wurtzite GaN (P63mc), missing Ga atom complexed with Ga-site Fe (VGa–FeGa), charge -3, spin 5/2, about C1 symmetry, nucleus: Ga with 4 N at 1.85 to 1.99 Å, 3.14 Å from the atom with the most spin / PBEsol on HSE06 geometries / ⁶⁹Ga nuclear quadrupole coupling eQV_zz/h -24.2 MHz / integrated spin magnetization in the atom's Voronoi volume 0.030 electrons